First-principles data

At the r²SCAN level, ScNb2Mn3 (space group P4/mmm) shows a net magnetic moment of 1.09 μB per atom.
According to r²SCAN, In2Ga5As7 (space group R3m) has a mean electron effective mass of 0.03 electron masses.